First-principles data

1. HgCdSeTe (Fmm2): DFT-HSE06 (remark: doubtful: it includes the strain energy of another functional's geometry) E − E(P4̄m2 ordering) -0.919 meV/atom
2. Ga3BP4 (I-42m), Fmm2 order: DFT-r2SCAN E − E(P4̄m2 ordering) -54.96 meV/atom
3. Ga4NPAs2 (Pmm2): PET-OMAD-S (machine-learned potential) E − E(P4̄m2 ordering) -5.753 meV/atom
4. ordered NiS₀.₅Se₀.₅ (I4̄m2): N12-SX (remark: doubtful: it includes the strain energy of another functional's geometry) E − E(P4̄m2 ordering) 13.70 meV/atom
5. Hg₄SSe₂Te (I4̄2m): DFT-HSE06 (remark: doubtful: it includes the strain energy of another functional's geometry) E − E(P4̄m2 ordering) 1.804 meV/atom
6. In3GaSb4 (I-42m): DFT-PBEsol E − E(P4̄m2 ordering) -4.246 meV/atom
7. copper gallium sulfide (CuGaS₂) (Ima2): DFT-r2SCAN E − E(P4̄m2 ordering) 45.27 meV/atom
8. ordered Cs₀.₅K₁.₅S (Ibam): PBE0 (remark: doubtful: it includes the strain energy of another functional's geometry) E − E(P4̄m2 ordering) -10.01 meV/atom